- ordered Ru2Si0.25Ge0.75 in Pm: PBEsol atomic volume 13.4 Å³ per atom
- cesium potassium oxide CsKO in C2/m, (001) facet, 13.5 Å thick: HSE06 computed minimum direct band gap 1.446 eV
- hafnium osmium phosphide HfOsP in P31m, neutral V_{P} defect (next to 3 Hf and 6 Os), periodic cell with 27 atoms: HSE06 mean density of states in a window of roughly ±0.4 eV centred on EF 0.227 states/eV per atom
- YAuBi2 in C2/m, neutral Bi vacancy (12-fold site), 32-atom cell: LDA mean density of states in a window of roughly ±0.4 eV centred on EF 0.398 states/eV per atom
- Ta2Fe3Co, (10-10) film, about 12 Å thick (on the ordered crystal's own axes): HSE03 mean density of states in a window of roughly ±0.2 eV centred on EF 0.588 states/eV per atom, DOS spin polarization near EF 18.80 %, largest single-site spin moment (m_max) 3.164 Bohr magnetons
- scandium indium aluminum nitride Sc4In2AlN7 in Imm2, neutral V_{N} defect (site 4 of 7), 28-atom simulation cell, with respect to the elemental phases: optB88-vdW (remark: doubtful: it includes the strain energy of another functional's geometry) formation energy 3.27 eV
- Mo2Ir3Pt3 in Pm: OFR2 E_f -0.23 eV/atom
- tantalum tungsten molybdenum selenide Ta2WMoSe8 in P3m1, I_{Se} defect (site 1 of 8), 1 of 24 replaced: SevenNet-0 (machine-learned potential) (remark: doubtful: it includes the strain energy of another functional's geometry) substitution energy 0.58 eV
- ZrPtNi3Pd intermetallic in R3m: EAM (force field) ΘD (elastic) 309.9 K
- InGaNAs(110) in Pmc2_1, 16.4 Å thick: HSE06 CBM depth below vacuum 4.54 eV
- La3AuAg3 intermetallic in Imm2: PBEsol mean density of states in a window of roughly ±0.2 eV centred on EF 0.905 states/eV per atom
- K2LiBO3 in C2, neutral H_{i} defect, periodic cell with 28 atoms: r2SCAN net spin magnetic moment per cell 1 Bohr magnetons, largest single-site spin moment (m_max) 0.110 Bohr magnetons
- Ta4GaP in P4/mcc, Zn substituting for Ga, 1 in 4: SOGGA (remark: doubtful: it includes the strain energy of another functional's geometry) substitution energy 0.64 eV
- In3GaBP2As3 in C2: PBEsol (remark: doubtful: it relaxed to a cell whose proportions differ from the given one's by over 8%) E_mix (ref. In3Ga2P2As3 and In3B2P2As3, both Imm2) -14.48 meV per atom
- Ag7Cu intermetallic in Fm-3m, Au_{Cu} defect, 1 of 4 replaced: optB88-vdW mean density of states in a window of roughly ±0.4 eV centred on EF 0.264 states/eV per atom
- cesium nickel sulfide Cs2Ni3S4 in P6_3/mmc, Se_{S} defect (site 1 of 2), 1 of 16 replaced: r2SCAN a-axis lattice constant 5.865 Å, unit cell dimension c 15.26 Å, average distance from the dopant site to its 3 nearest neighbors 2.325 Å, change in average atomic volume 0.662 %
- M-type LuTaO4 in C2/c, Cd substituting for Ta, 12.5% Cd: PBEsol net spin magnetic moment per cell 3 Bohr magnetons, largest single-site spin moment (m_max) 0.564 Bohr magnetons
- ZnAl in P4/mmm, (110) surface, 7.9 Å film: rev-vdW-DF2 (remark: doubtful: it includes the strain energy of another functional's geometry) surface formation energy 0.96 J m⁻²
- CuB4O7 in Cmcm, Al substituting for B (site 2 of 2), 1 in 16: PBEsol net spin magnetic moment per cell 4 Bohr magnetons, largest single-site spin moment (m_max) 0.665 Bohr magnetons
- Pt3Cu intermetallic in P4/mmm: PBEsol E_f -0.06 eV/atom
- tantalum chromium boride Ta2CrB2 in P4/mbm, Ga_{B} defect, 1 of 12 replaced: r2SCAN+rVV10 substitution energy 2.92 eV
- Nb2Ni3Al intermetallic in P6_3/mmc: optB88-vdW (remark: doubtful: it includes the strain energy of another functional's geometry) E_f -0.34 eV/atom
- ordered PtS0.8Se1.2 in P3m1: rVV10 mean density of states in a window of roughly ±0.4 eV centred on EF 0.243 states/eV per atom
- barium strontium chromium fluoride BaSr2CrF8 in P-1, (110) facet, 3.5 Å thick: r2SCAN largest single-site spin moment (m_max) 3.239 Bohr magnetons